[HSE06 on r2SCAN geometries] InGaZnO₄ in the amorphous state, In atom (neighbours O at 2.03, 2.12 and 2.21 Å; nearest metal Ga at 3.00 Å; 3.94 Å from the defect) with the most spin in its sphere at an O vacancy holding one H (charge 0; as H on metal; the missing O was bonded to 3 In and 1 Zn; nearest metals In at 2.1 Å, Zn at 2.3 Å, In at 2.5 Å, In at 2.8 Å and Ga at 3.0 Å) (remark: a learned potential made the glass; this form is never the stable one in HSE06): integrated s spin density within the atom's PAW sphere = 0.236 electrons, p component of the local spin magnetization in the PAW sphere = 0.091 electrons, spin-up minus spin-down d occupation in the atom's PAW sphere = 0.001 electrons